Calculated properties

- Fe11Co7Al2 (P4/mmm): DFT (r2SCAN) E_f -0.22 eV per atom
- InGaTeO6 (P321): r²SCAN+rVV10 E_f -1.70 eV per atom
- Zn2GaTaN4 (Pmn21): DFT (r2SCAN) E_f -0.68 eV per atom
- KY3ThCoNi2C9 (Pmn21): DFT (r2SCAN) E_f -0.30 eV per atom